Experiment gives Ga2Se3 (phase not stated) a formation enthalpy of -406 kJ/mol (298 K, emf cell). Within HSE06, Ga2Se3 [I41md] is found to have a formation energy of -0.71 eV per atom.